[LAK on r²SCAN geometries] amorphous In-Ga-Zn oxide (In:Ga:Zn = 4:1:1), O atom (bonded to 4 In; 3.77 Å from the defect) at an O vacancy (charge +2; the missing O was bonded to 4 In; nearest metals In at 2.3 Å, In at 2.3 Å, In at 2.5 Å, In at 2.6 Å and Ga at 3.7 Å) (remark: such values missed their lab check; a learned potential made the glass): ¹⁷O NMR quadrupolar coupling parameter C_Q = -0.71 MHz
[r2SCAN] amorphous InGaZnO4 quenched at 3 K/ps, O atom (bonded to 1 In, 1 Ga and 2 Zn; 2.62 Å from the defect) at an O vacancy (charge 0; the missing O was bonded to 2 Ga and 1 Zn; nearest metals Ga at 1.4 Å, Zn at 1.4 Å, Ga at 2.1 Å, Zn at 3.5 Å and Zn at 3.6 Å) (remark: such values missed their lab check; a learned potential made the glass): ¹⁷O NMR quadrupolar coupling parameter C_Q = -3.41 MHz, asymmetry parameter η of the electric field gradient tensor = 0.60
[HSE06 on r²SCAN geometries] amorphous In-Ga-Zn-O (In:Ga:Zn = 3:1:1), O atom (bonded to 3 In and 1 Ga; 3.12 Å from the defect) at interstitial H (charge +1; as a hydroxyl; nearest metals In at 2.6 Å, In at 2.6 Å, In at 2.8 Å, In at 2.9 Å and In at 3.1 Å) (remark: such values missed their lab check; a learned potential made the glass): ¹⁷O NMR quadrupolar coupling parameter C_Q = -3.23 MHz
[r²SCAN with semicore states] a-In-Zn-O (cation ratio In:Zn = 1:2), O atom (bonded to 1 In and 3 Zn at 1.96 to 2.15 Å), quenched sample no. 1, free of defects (remark: such values missed their lab check; a learned potential made the glass): ¹⁷O NMR quadrupolar coupling parameter C_Q = -1.33 MHz